We ran DFT-r2SCAN on a (100) slab of zincblende beryllium telluride (top layer a half layer of Be, then Te) and found that its onset of empty surface states below the bulk CB edge is 0.49 eV and its direction-averaged surface stress (tensile positive) is -0.7 N/m.

When a (011) slab of Nb₂Te₃O₁₁ in P2₁2₁2, #18 (top layer O (out of TeO₂), then O, O, Te, O, TeO (out of TeO₂) and O) is calculated with DFT-r2SCAN, the onset of empty surface states below the bulk CB edge is 0.35 eV and the direction-averaged surface stress (tensile positive) is 0.7 N/m.

We ran DFT-r2SCAN on a (101̄1) slab of Na3As-type trisodium phosphide (top layer Na, then 2 Na) and found that its onset of empty surface states below the bulk CB edge is 0.25 eV and its direction-averaged surface stress (tensile positive) is 0.3 N/m.

We ran r2SCAN+rVV10 on a (11̄1) slab of C₆H₈Ag₂N₄O₆S in P1̄, #2 (top layer Ag (out of AgC₂HSO), then HN (out of HNO), O, CN, O (out of HNO), C₂HSO (out of AgC₂HSO) and 2 H) and found that its onset of empty surface states below the bulk CB edge is 0.23 eV and its direction-averaged surface stress (tensile positive) is 0.0 N/m.

When the (010) surface of Sr6Si2O in P21/c (ending in Sr over Sr and Si) is calculated with DFT-r2SCAN, the onset of empty surface states below the bulk CB edge is 0.32 eV and the direction-averaged surface stress (tensile positive) is 0.8 N/m.

We ran DFT-r2SCAN on the (001) surface of chalcopyrite ZnGeP2 in I-42d (ending in half a plane of P over ZnGe) and found that its onset of empty surface states below the bulk CB edge is 0.64 eV and its direction-averaged surface stress (tensile positive) is 1.1 N/m.

When a (0001) slab of barium nickel vanadate in R3̄, #148 (top layer a half layer of Ba, then O) is calculated with r2SCAN+U, the onset of empty surface states below the bulk CB edge is 0.15 eV and the direction-averaged surface stress (tensile positive) is 0.1 N/m.

We ran DFT-r2SCAN on a (001) slab of phosphorus nitride imide in P2₁2₁2₁, #19 (top layer H, then N and P) and found that its onset of empty surface states below the bulk CB edge is 0.83 eV and its direction-averaged surface stress (tensile positive) is -0.1 N/m.